Simulation summary

## Ge2V3S6 [R-3], start: HSE06
spin-polarised G0W0 from HSE06 results
margin from the conduction edge up to the lowest empty d level by G0W0 from HSE06: 0.96 eV

## PbNiO3 [R-3], start: HSE06
spin-polarised G0W0 from HSE06 results
margin from the conduction edge up to the lowest empty d level by G0W0 from HSE06: 3.60 eV

## NaCuMnGeO4 [Pc]
spin-polarised G0W0 from HSE06 results
margin from the conduction edge up to the lowest empty d level by G0W0 from HSE06: 3.69 eV

## beta-Co2As2O7 [C2/m]
spin-polarised G0W0 from HSE06 results
margin from the conduction edge up to the lowest empty d level by G0W0 from HSE06: 1.54 eV